Crystal; Symmetry; System; Theory; Remark; Result
gallium nitride; -; Zn–Zn complex (ZnGa–ZnGa), charge 0, spin 1, about Cs symmetry, nucleus: Ga with 4 N at 1.92 to 1.95 Å, 3.7 Å from the atom with the most spin, mean of 2 alike; DFT-HSE06; probably depends on the cell's size; "e²qQ/h for ⁶⁹Ga -5.96 MHz; η_Q 0.14; local spin population from Voronoi analysis -0.003 electrons; s-orbital spin population in the atom's PAW sphere -0.003 electrons; l = 1 component of the spin population in the atom's PAW sphere -0.002 electrons; d-orbital spin population in the atom's PAW sphere 0.004 electrons"
beta-Ga2O3; C2/m; Sn on Ga's site next to a vacancy of Ga, charge -1, spin 1/2, on the Ga site with 4 O at a mean 1.84 Å and the Ga site with 4 O at a mean 1.84 Å, about Cs symmetry, nucleus: Ga with 4 O at 1.83 to 1.86 Å, 4.28 Å from the atom with the most spin; r2SCAN on HSE06 geometries; this charge is never the stable one; "e²qQ/h for ⁶⁹Ga 15.1 MHz; local spin population from Voronoi analysis 0.000 electrons"